DFT results

crystal	system	method	remark	result
polar orthorhombic ZrO2 with Si substituting for 6.25% of the cations	(001) film at -3% biaxial strain, one quasi-random Zr30Si2O64 cell, uniform polarization reversal with oxygen crossing the cation planes, through Pbcm	DFT-r2SCAN	not checked against measurements	polarization switching barrier 133.1 meV per formula unit; relative energy of the reversed state (initial state = 0, dopants not redistributed) 0.3 meV per formula unit; c-axis spontaneous polarization, half the polarization change on switching 70.8 μC/cm²
polar o-phase of HfO2 (Pca2_1) with Si substituting 3.12% of the cations and 1.56% of the O sites left vacant without charge compensation	stress-free, one quasi-random Hf31SiO63 cell, uniform polarization reversal with the polar and spacer layers swapping roles	DFT-r2SCAN	not checked against measurements; another path to the same state is lower	polarization switching barrier 67.0 meV per formula unit
polar Pca2₁ HfO2 with cation-site fractions of 12.5% Gd and 12.5% Nb	stress-free, one quasi-random Hf24Gd4Nb4O64 cell, lowest unconstrained path found for polarization reversal in 32 formula units	HSE06 on r2SCAN+rVV10 geometries	not checked against measurements	polarization switching barrier 16.5 meV per formula unit
wurtzite GaN doped with 33.3% In on the cation sites	(0001) film at -1% biaxial strain, one quasi-random Ga32In16N48 cell, uniform polarization reversal through the layered hexagonal structure	HSE06 on r2SCAN+rVV10 geometries	not checked against measurements	polarization switching barrier 563.3 meV per formula unit
polar Pca2₁ HfO2 with cation-site fractions of 3.12% Al and 3.12% Ta	stress-free, one quasi-random Hf30AlTaO64 cell, lowest unconstrained path found for polarization reversal in 32 formula units	DFT-PBEsol	not checked against measurements	polarization switching barrier 58.5 meV per formula unit
Pca21-phase Hf0.5Zr0.5O2 doped with 6.25% Al and 3.12% Ce (cation-site basis) and containing 1.56% compensating O vacancies (O-site basis)	stress-free, one quasi-random Zr15Hf14Al2CeO63 cell, uniform polarization reversal with the polar and spacer layers swapping roles	DFT (LDA)	not checked against measurements	polarization switching barrier 40.7 meV per formula unit; relative energy of the reversed state (initial state = 0, dopants not redistributed) 14.1 meV per formula unit; c-axis spontaneous polarization, half the polarization change on switching 49.2 μC/cm²
wurtzite AlN co-doped with Mg (25% of cation sites) and Zr (25% of cation sites)	stress-free, one quasi-random Al24Mg12Zr12N48 cell, uniform polarization reversal through the layered hexagonal structure	DFT (LDA)	not checked against measurements	polarization switching barrier 18.9 meV per formula unit; relative energy of the reversed state (initial state = 0, dopants not redistributed) -3.2 meV per formula unit; c-axis spontaneous polarization, half the polarization change on switching 94.2 μC/cm²
wurtzite Al0.67Sc0.33N with Ga on 16.7% of the cation sites	(0001) film at 0% biaxial strain, one quasi-random Al24Sc16Ga8N48 cell, uniform polarization reversal through the layered hexagonal structure	DFT (LDA)	not checked against measurements	polarization switching barrier 226.5 meV per formula unit; relative energy of the reversed state (initial state = 0, dopants not redistributed) 2.1 meV per formula unit
barium-doped ZrO2 in the polar Pca2_1 phase, Ba on 3.12% of cation sites with compensating V_O on 1.56% of O sites	(001) film at -3% biaxial strain, one quasi-random Zr31BaO63 cell, uniform polarization reversal with the polar and spacer layers swapping roles	DFT-r2SCAN	not checked against measurements	polarization switching barrier 69.3 meV per formula unit; relative energy of the reversed state (initial state = 0, dopants not redistributed) 40.8 meV per formula unit; c-axis spontaneous polarization, half the polarization change on switching 57.3 μC/cm²
wurtzite GaN doped with 16.7% Sc on the cation sites	(0001) film at -2% biaxial strain, one quasi-random Ga40Sc8N48 cell, lowest unconstrained path found for polarization reversal in 48 formula units	HSE06 on r2SCAN+rVV10 geometries	not checked against measurements	polarization switching barrier 105.8 meV per formula unit
wurtzite AlN doped with 8.33% La on the cation sites	(0001) film at -2% biaxial strain, one quasi-random Al44La4N48 cell, uniform polarization reversal through the layered hexagonal structure	DFT-r2SCAN	not checked against measurements	polarization switching barrier 538.2 meV per formula unit; relative energy of the reversed state (initial state = 0, dopants not redistributed) 0.6 meV per formula unit; c-axis spontaneous polarization, half the polarization change on switching 136.4 μC/cm²
Hf0.5Zr0.5O2:(Al,F) in the polar Pca2₁ phase, 12.5% cation-site Al and 6.25% anion-site F	stress-free, one quasi-random Hf14Zr14Al4O60F4 cell, uniform polarization reversal through the tetragonal structure	r2SCAN+rVV10	not checked against measurements; a more distorted form of the stress-free polar phase is lower; the tetragonal structure is distorted	polarization switching barrier 52.3 meV per formula unit; relative energy of the reversed state (initial state = 0, dopants not redistributed) 35.7 meV per formula unit; c-axis spontaneous polarization, half the polarization change on switching 36.4 μC/cm²
indium-doped ZrO2 in the polar Pca2_1 phase, In on 12.5% of cation sites with compensating V_O on 3.12% of O sites	stress-free, one quasi-random Zr28In4O62 cell, uniform polarization reversal with the polar and spacer layers swapping roles	r2SCAN+rVV10	not checked against measurements	polarization switching barrier 40.9 meV per formula unit; relative energy of the reversed state (initial state = 0, dopants not redistributed) 26.0 meV per formula unit; c-axis spontaneous polarization, half the polarization change on switching 43.4 μC/cm²
wurtzite GaN doped with 8.33% Y on the cation sites	(0001) film at +2% biaxial strain, one quasi-random Ga44Y4N48 cell, uniform polarization reversal through the layered hexagonal structure	DFT (LDA)	not checked against measurements	polarization switching barrier 411.0 meV per formula unit; relative energy of the reversed state (initial state = 0, dopants not redistributed) 0.3 meV per formula unit
wurtzite AlN co-doped with Zn (12.5% of cation sites) and Hf (12.5% of cation sites)	stress-free, one quasi-random Al36Zn6Hf6N48 cell, uniform polarization reversal through the layered hexagonal structure	DFT-r2SCAN	not checked against measurements	polarization switching barrier 175.6 meV per formula unit; relative energy of the reversed state (initial state = 0, dopants not redistributed) -7.7 meV per formula unit; c-axis spontaneous polarization, half the polarization change on switching 121.7 μC/cm²
polar orthorhombic (Pca21) ZrO2 with Lu on 12.5% of the cation sites and Ta on 12.5% of the cation sites	stress-free, one quasi-random Zr24Lu4Ta4O64 cell, uniform polarization reversal through the tetragonal structure	DFT-r2SCAN	not checked against measurements	polarization switching barrier 37.0 meV per formula unit; relative energy of the reversed state (initial state = 0, dopants not redistributed) -1.0 meV per formula unit; c-axis spontaneous polarization, half the polarization change on switching 51.1 μC/cm²
polar orthorhombic (Pca21) HfO2	(001) film at 0% biaxial strain, lowest unconstrained path found for polarization reversal in 32 formula units	DFT (LDA)	not checked against measurements	polarization switching barrier 37.0 meV per formula unit
wurtzite ZnO with Cd on 8.33% of the cation sites	stress-free, one quasi-random Zn44Cd4O48 cell, uniform polarization reversal through the layered hexagonal structure	r2SCAN+rVV10	not checked against measurements	polarization switching barrier 103.7 meV per formula unit; relative energy of the reversed state (initial state = 0, dopants not redistributed) 0.0 meV per formula unit; c-axis spontaneous polarization, half the polarization change on switching 83.3 μC/cm²
polar orthorhombic HfO2 with Ce substituting for 9.38% of the cations	stress-free, one quasi-random Hf29Ce3O64 cell, uniform polarization reversal through the tetragonal structure	HSE06 on r2SCAN+rVV10 geometries	not checked against measurements	polarization switching barrier 59.2 meV per formula unit
Pca21-phase Hf0.5Zr0.5O2 doped with 3.12% Y and 3.12% Ga (cation-site basis) and containing 1.56% compensating O vacancies (O-site basis)	stress-free, one quasi-random Hf15Zr15YGaO63 cell, uniform polarization reversal with oxygen crossing the cation planes, through Pbcm	DFT (LDA)	not checked against measurements	polarization switching barrier 133.6 meV per formula unit; relative energy of the reversed state (initial state = 0, dopants not redistributed) 4.6 meV per formula unit; c-axis spontaneous polarization, half the polarization change on switching 67.6 μC/cm²
magnesium-doped HfO2 in the polar Pca2_1 phase, Mg on 3.12% of cation sites with compensating V_O on 1.56% of O sites	(001) film at +3% biaxial strain, one quasi-random Hf31MgO63 cell, uniform polarization reversal with oxygen crossing the cation planes, through Pbcm	DFT (LDA)	not checked against measurements	polarization switching barrier 152.2 meV per formula unit; relative energy of the reversed state (initial state = 0, dopants not redistributed) 0.0 meV per formula unit; c-axis spontaneous polarization, half the polarization change on switching 69.3 μC/cm²
polar orthorhombic Hf0.5Zr0.5O2 with Ti substituting for 3.12% of the cations	stress-free, one quasi-random Zr16Hf15TiO64 cell, lowest unconstrained path found for polarization reversal in 32 formula units	r2SCAN+rVV10	not checked against measurements; its saddle is one of uniform reversal	polarization switching barrier 53.7 meV per formula unit
wurtzite AlN with Sc on 45.8% of the cation sites	stress-free, one quasi-random Al26Sc22N48 cell, lowest unconstrained path found for polarization reversal in 48 formula units	DFT-PBEsol	not checked against measurements; the saddle is unconfirmed	polarization switching barrier 2.7 meV per formula unit
polar orthorhombic Hf0.5Zr0.5O2 doped with 3.12% Ca (cation-site basis) with both compensating (1.56%) and uncompensated (1.56%) vacancies on the O sites	stress-free, one quasi-random Zr16Hf15CaO62 cell, uniform polarization reversal through the tetragonal structure	DFT-r2SCAN	not checked against measurements	polarization switching barrier 50.0 meV per formula unit; relative energy of the reversed state (initial state = 0, dopants not redistributed) 21.2 meV per formula unit; c-axis spontaneous polarization, half the polarization change on switching 47.1 μC/cm²